| compound | space group | case | theory | remark | result |
|---|---|---|---|---|---|
| ordered HfS₁.₅Se₀.₅ | Pm | isolated sheet, layer count 4 | LDA | - | ionisation energy 6.20 eV |
| orthorhombic Cu₃AsS₄ | - | iridium incorporated on the arsenic sublattice, 1 in every 4 substituted | HSE06 | doubtful: the cell isn't fully relaxed | ΔE_sub 0.78 eV |
| Fe₆IrGa | R3̄m | - | LDA | - | D(E) averaged from about 0.4 eV below to about 0.4 eV above EF 0.907 states/eV per atom; spin polarisation near the Fermi level -15.97 %; largest local magnetic moment (spin contribution) 2.412 μ_B |
| CuGe₂P₃ | Imm2 | (100) facet, film thickness 7.6 Å | rev-vdW-DF2 | doubtful: it includes the strain energy of another functional's geometry | surface energy σ 0.91 J m-2 |
| NbMoN2 | P-6m2 | neutral N vacancy, 36-atom cell, from the pure elements | PET-OMat-S (machine-learned potential) | - | defect formation energy 1.79 eV |
| Tl₂LiAgIBrCl₂ | Pmm2 | - | BEEF-vdW | - | E_form -1.08 eV per atom |
| Y₂SnN | P6₃/mmc | (112̄0) facet, film thickness 8.7 Å | r2SCAN | - | surface energy σ 1.21 J m-2 |
| antiperovskite Na₃TeH | - | antimony incorporated on the tellurium sublattice, 1 in every 8 substituted | r2SCAN | - | unit-cell edge length a 4.729 Å; mean dopant-site bond length (CN = 12) 3.358 Å; volume change per atom 0.424 % |
| SrW₂O₆ | C2/m | (010) facet, film thickness 13.2 Å | HSE06 | - | ionisation energy 6.73 eV |
| Li₂GeZrSe₄ | P2/m | phosphorus incorporated on the selenium sublattice (next to 1 Ge, 3 Li and 2 Zr), 1 in every 16 substituted | HSE06 | - | theoretical max. energy gap near EF 0.350 eV; theoretical energy of the lowest unoccupied state relative to the highest occupied state 0.000 eV |
| wurtzite GaN | - | chlorine incorporated on the nitrogen sublattice, 5.56% Cl-doped | LDA | - | M_tot per cell 0.000 μ_B; largest local magnetic moment (spin contribution) 0.000 μ_B |
| In₂Al₂NP₃ | P3m1 | (112̄0) facet, film thickness 9.6 Å | mTASK | - | theoretical bandgap energy 1.81 eV |
| Mg₄Au₅Cu | P4/mmm | manganese incorporated on the magnesium sublattice (14-fold site), 25% Mn-doped | r2SCAN | - | D(E) averaged from about 0.4 eV below to about 0.4 eV above EF 0.290 states/eV per atom; spin polarisation near the Fermi level -8.33 %; M_tot per cell 4.375 μ_B; largest local magnetic moment (spin contribution) 4.274 μ_B |
| tetragonal BaWO₄ | - | germanium incorporated on the tungsten sublattice, 12.5% Ge-doped | OFR2 | - | theoretical max. energy gap near EF 4.081 eV; theoretical energy of the lowest unoccupied state relative to the highest occupied state 0.000 eV |
| YbZnPb | P63mc | (10-10) surface, 4.1 Å film | GAM | - | workfunction 3.45 eV |
| Au7Bi | Fm-3m | neutral Au-on-Bi antisite, 32-atom cell, Au-rich | PET-OMAD-S (machine-learned potential) | - | defect formation energy -0.02 eV |
| Ba5Ca | P4/mmm | - | HSE06 | - | D(E) averaged from about 0.2 eV below to about 0.2 eV above EF 1.020 states/eV per atom |
| Ti₃AlN₂ | P6₃/mmc | manganese incorporated on the titanium sublattice (6-fold site), 1 in every 24 substituted | SevenNet-0 (machine-learned potential) | - | ΔE_sub 2.97 eV |
| tetragonal Pt₃Al | P4/mbm | calcium incorporated on the platinum sublattice (site 3 of 3), 1 in every 24 substituted | HSE06 | doubtful: a label or description may not fit the structure that was computed | ΔE_sub -0.08 eV |
| La₂AuZnSi₂ | P6̄m2 | (112̄0) facet, film thickness 8.5 Å | HSEsol | - | D(E) averaged from about 0.2 eV below to about 0.2 eV above EF 0.576 states/eV per atom |
| ordered Zr₁.₅Ti₀.₅CSn | P3m1 | - | PBEsol | - | D(E) averaged from about 0.4 eV below to about 0.4 eV above EF 0.412 states/eV per atom |
| Ta₄AlGe | P4/mcc | niobium incorporated on the tantalum sublattice, 1 in every 16 substituted | LDA | - | D(E) averaged from about 0.4 eV below to about 0.4 eV above EF 0.630 states/eV per atom |
| AgGa₂Se₄ | P4̄2m | copper incorporated on the silver sublattice, 1 in every 4 substituted | HSE06 | - | D(E) averaged from about 0.4 eV below to about 0.4 eV above EF 0.380 states/eV per atom |
| HfZrAu10Ag4 | Cmmm | - | MS1 | - | D(E) averaged from about 0.4 eV below to about 0.4 eV above EF 0.339 states/eV per atom |